First-principles data

Cu2InBSe4 (I-4) by Boltzmann equation in r²SCAN+rVV10 -> Wigner coherence term as a fraction of the total lattice thermal conductivity at 300 K (r2SCAN, Boltzmann transport) 3.57 %, lattice thermal conductivity anisotropy ratio κ_max/κ_min at 300 K (BTE, r2SCAN) 1.08, κ_lat along the lowest-conductivity axis (T = 300 K, BTE, r²SCAN) 3.46 W/(m K), r2SCAN Boltzmann-equation mean phonon linewidth relative to frequency at 300 K 2.59 %, average κL at 300 K (BTE, r2SCAN) 3.64 W/(m K), orientationally averaged lattice contribution to the thermal conductivity for a crystallite size of 20 nm at 300 K (vdW-corrected r2SCAN) 1.159 W/(m K)
rhombohedral Al1 As1 S1 Zn1 (R3m) by Boltzmann equation in r²SCAN -> Wigner coherence term as a fraction of the total lattice thermal conductivity at 300 K (r2SCAN, Boltzmann transport) 0.56 %, lattice thermal conductivity anisotropy ratio κ_max/κ_min at 300 K (BTE, r2SCAN) 1.00, κ_lat along the lowest-conductivity axis (T = 300 K, BTE, r²SCAN) 17.53 W/(m K), r2SCAN Boltzmann-equation mean phonon linewidth relative to frequency at 300 K 0.99 %, κl,avg at T = 300 K (r²SCAN) 17.55 W/(m K)
monoclinic Al1 Na1 O8 Ti3 (Cm) by Boltzmann equation in r²SCAN -> Wigner coherence term as a fraction of the total lattice thermal conductivity at 300 K (r2SCAN, Boltzmann transport) 13.33 %, lattice thermal conductivity anisotropy ratio κ_max/κ_min at 300 K (BTE, r2SCAN) 1.33, κ_lat along the lowest-conductivity axis (T = 300 K, BTE, r²SCAN) 4.73 W/(m K), r2SCAN Boltzmann-equation mean phonon linewidth relative to frequency at 300 K 2.27 %, average κL at 300 K (BTE, r2SCAN) 5.26 W/(m K), average lattice thermal conductivity at 300 K for a grain size of 20 nm (r2SCAN) 3.05 W/(m K)
monoclinic Ca2 Cd1 Se3 (Cc) by Boltzmann equation in r²SCAN+rVV10 -> Wigner coherence term as a fraction of the total lattice thermal conductivity at 300 K (r2SCAN, Boltzmann transport) 9.43 %, lattice thermal conductivity anisotropy κ_max/κ_min at 300 K (dispersion-corrected r2SCAN) 1.22, smallest principal value of the lattice thermal conductivity tensor at 300 K from r²SCAN with van der Waals interactions 1.56 W/(m K), mean phonon Γ/ω (r2SCAN+vdW, 300 K) 2.4 %, average κL at 300 K (BTE, r2SCAN) 1.75 W/(m K)
monoclinic Ga2 Se1 Te2 (Cc) by Boltzmann equation in r²SCAN+rVV10 -> Wigner coherence term as a fraction of the total lattice thermal conductivity at 300 K (r2SCAN, Boltzmann transport) 1.86 %, lattice thermal conductivity anisotropy ratio κ_max/κ_min at 300 K (BTE, r2SCAN) 1.59, κ_lat along the lowest-conductivity axis (T = 300 K, BTE, r²SCAN) 3.05 W/(m K), r2SCAN Boltzmann-equation mean phonon linewidth relative to frequency at 300 K 1.26 %, average κL at 300 K (BTE, r2SCAN) 3.85 W/(m K)
rhombohedral CaSO3 (calcium sulfite) (R-3) by Boltzmann equation in r²SCAN -> Wigner coherence term as a fraction of the total lattice thermal conductivity at 300 K (r2SCAN, Boltzmann transport) 39.74 %, lattice thermal conductivity anisotropy ratio κ_max/κ_min at 300 K (BTE, r2SCAN) 1.40, κ_lat along the lowest-conductivity axis (T = 300 K, BTE, r²SCAN) 1.28 W/(m K), r2SCAN Boltzmann-equation mean phonon linewidth relative to frequency at 300 K 4.82 %, κl,avg at T = 300 K (r²SCAN) 1.45 W/(m K)
orthorhombic Ba2 O5 W1 (Pnma) by Boltzmann equation in r²SCAN -> Wigner coherence term as a fraction of the total lattice thermal conductivity at 300 K (r2SCAN, Boltzmann transport) 30.63 %, lattice thermal conductivity anisotropy ratio κ_max/κ_min at 300 K (BTE, r2SCAN) 2.17, κ_lat along the lowest-conductivity axis (T = 300 K, BTE, r²SCAN) 1.05 W/(m K), r2SCAN Boltzmann-equation mean phonon linewidth relative to frequency at 300 K 4.25 %, average κL at 300 K (BTE, r2SCAN) 1.49 W/(m K)
monoclinic Cu2 Sc1 Se3 (C2/m) by Boltzmann equation in r²SCAN -> Wigner coherence term as a fraction of the total lattice thermal conductivity at 300 K (r2SCAN, Boltzmann transport) 6.54 %, r2SCAN Boltzmann-equation mean phonon linewidth relative to frequency at 300 K 3.71 %
rhombohedral MgCN2 (magnesium cyanamide) (R-3m) by Boltzmann equation in r²SCAN -> Wigner coherence term as a fraction of the total lattice thermal conductivity at 300 K (r2SCAN, Boltzmann transport) 1.05 %, lattice thermal conductivity anisotropy ratio κ_max/κ_min at 300 K (BTE, r2SCAN) 1.17, κ_lat along the lowest-conductivity axis (T = 300 K, BTE, r²SCAN) 22.89 W/(m K), r2SCAN Boltzmann-equation mean phonon linewidth relative to frequency at 300 K 1.11 %, κl,avg at T = 300 K (r²SCAN) 24.19 W/(m K)
orthorhombic Ba1 Ca1 Sn1 (Pnma) by Boltzmann equation in r²SCAN -> Wigner coherence term as a fraction of the total lattice thermal conductivity at 300 K (r2SCAN, Boltzmann transport) 4.59 %, lattice thermal conductivity anisotropy ratio κ_max/κ_min at 300 K (BTE, r2SCAN) 1.19, κ_lat along the lowest-conductivity axis (T = 300 K, BTE, r²SCAN) 1.50 W/(m K), r2SCAN Boltzmann-equation mean phonon linewidth relative to frequency at 300 K 1.39 %, average κL at 300 K (BTE, r2SCAN) 1.60 W/(m K)
orthorhombic As3 Cs1 Si3 (Pbam) by Boltzmann equation in r²SCAN -> Wigner coherence term as a fraction of the total lattice thermal conductivity at 300 K (r2SCAN, Boltzmann transport) 4.30 %, r2SCAN Boltzmann-equation mean phonon linewidth relative to frequency at 300 K 1.49 %, κl,avg at T = 300 K (r²SCAN) 2.3 W/(m K)
orthorhombic As3 Rb1 Sn3 (Pnma) by Boltzmann equation in r²SCAN+rVV10 -> Wigner coherence term as a fraction of the total lattice thermal conductivity at 300 K (r2SCAN, Boltzmann transport) 5.51 %, lattice thermal conductivity anisotropy ratio κ_max/κ_min at 300 K (BTE, r2SCAN) 7.81, κ_lat along the lowest-conductivity axis (T = 300 K, BTE, r²SCAN) 0.45 W/(m K), r2SCAN Boltzmann-equation mean phonon linewidth relative to frequency at 300 K 1.11 %, average κL at 300 K (BTE, r2SCAN) 1.61 W/(m K)